Computed values

According to DFT-HSE06, Li2MnAsO6 [C2] has a sizes of the largest moments within atomic spheres (Mn) of 2.51 μB and a sizes of the largest moments within atomic spheres (O) of 0.39 μB. According to DFT-HSE06, Ce2UTaN6 [P2_1/c] has a sizes of the largest moments within atomic spheres (Ce) of 0.86 μB. At the DFT-HSE06 level, KMn2InCl8 [C2/m] shows a sizes of the largest moments within atomic spheres (Mn) of 4.41 μB. According to DFT-HSE06, CaZr2F11 [Ibam] has a sizes of the largest moments within atomic spheres (F) of 0.13 μB. At the DFT-HSE06 level, Mg2ScTi3S8 [R-3m] shows a sizes of the largest moments within atomic spheres (Ti) of 0.82 μB. At the DFT-HSE06 level, SrNiScSe3 [Cmcm] shows a sizes of the largest moments within atomic spheres (Ni) of 0.93 μB. According to DFT-HSE06, cryolite-type Na3TiF6 has a sizes of the largest moments within atomic spheres (Ti) of 0.72 μB. At the DFT-HSE06 level, Mn5Ti3O16 [Cm] shows a sizes of the largest moments within atomic spheres (Mn) of 2.68 μB and a sizes of the largest moments within atomic spheres (O) of 0.11 μB. According to DFT-HSE06, Ca2BiPtO6 [P2_1/c] has a sizes of the largest moments within atomic spheres (O) of 0.13 μB and a sizes of the largest moments within atomic spheres (Pt) of 0.10 μB. According to DFT-HSE06, Ca2MnCr2O8·2H2O [P-1] has a sizes of the largest moments within atomic spheres (Mn) of 4.20 μB and a sizes of the largest moments within atomic spheres (Cr) of 0.78 μB. At the DFT-HSE06 level, Ba3Y2Cu2PtO10 [C2/m] shows a sizes of the largest moments within atomic spheres (Cu) of 0.69 μB. According to DFT-HSE06, CsFeF3 [C2/c] has a sizes of the largest moments within atomic spheres (Fe) of 3.47 μB. At the DFT-HSE06 level, Ba3Fe(BO3)3 [R-3] shows a sizes of the largest moments within atomic spheres (Fe) of 4.14 μB. According to DFT-HSE06, Sr2SmCu2TaO8 [P4/mmm] (remark: 4f moments left out) has a sizes of the largest moments within atomic spheres (Cu) of 0.69 μB. At the DFT-HSE06 level, CuSe6F2 [P-1] shows a sizes of the largest moments within atomic spheres (Cu) of 0.64 μB. At the DFT-HSE06 level, Li2Co(CO3)2 [P2_1/c] shows a sizes of the largest moments within atomic spheres (Co) of 2.61 μB. At the DFT-HSE06 level, NaFeCl5 [C2/c] shows a sizes of the largest moments within atomic spheres (Fe) of 3.64 μB. At the DFT-HSE06 level, Li2MnCrF6 [P1] shows a sizes of the largest moments within atomic spheres (Mn) of 4.25 μB and a sizes of the largest moments within atomic spheres (Cr) of 3.12 μB. According to DFT-HSE06, Ba3GaSn2O9 [P-3m1] has a sizes of the largest moments within atomic spheres (O) of 0.15 μB. At the DFT-HSE06 level, Yb2CoRhO6 [C2/m] shows a sizes of the largest moments within atomic spheres (Yb) of 0.98 μB. At the DFT-HSE06 level, LiFeGeO4 [Imma] shows a sizes of the largest moments within atomic spheres (Fe) of 4.05 μB and a sizes of the largest moments within atomic spheres (O) of 0.20 μB. According to DFT-HSE06, Be2MnF6 [C2/c] has a sizes of the largest moments within atomic spheres (Mn) of 4.20 μB. According to DFT-HSE06, BaYOsO6 [P312] has a sizes of the largest moments within atomic spheres (Os) of 0.42 μB. At the DFT-HSE06 level, MnICl [P21/m] shows a sizes of the largest moments within atomic spheres (Mn) of 4.49 μB. According to DFT-HSE06, Ba2AuN2 [C2/c] has a sizes of the largest moments within atomic spheres (N) of 0.23 μB. According to DFT-HSE06, tantalum ditelluride [P-6m2] has a sizes of the largest moments within atomic spheres (Ta) of 0.44 μB. According to DFT-HSE06, K3Cu2MnBr9 [P-3m1] has a sizes of the largest moments within atomic spheres (Mn) of 4.33 μB, a sizes of the largest moments within atomic spheres (Cu) of 0.38 μB and a sizes of the largest moments within atomic spheres (Br) of 0.13 μB. At the DFT-HSE06 level, TlNiInCl6 [P312] shows a sizes of the largest moments within atomic spheres (Ni) of 1.69 μB. According to DFT-HSE06, Li2SrNbF8 [I-4] has a sizes of the largest moments within atomic spheres (Nb) of 0.56 μB. According to DFT-HSE06, Fe(SO4)2 [R3] has a sizes of the largest moments within atomic spheres (Fe) of 4.13 μB and a sizes of the largest moments within atomic spheres (O) of 0.26 μB. According to DFT-HSE06, Pb2IrF8 [C2/m] has a sizes of the largest moments within atomic spheres (Ir) of 0.53 μB. According to DFT-HSE06, Ca2CoNb2O8 [C2/c] has a sizes of the largest moments within atomic spheres (Co) of 2.64 μB.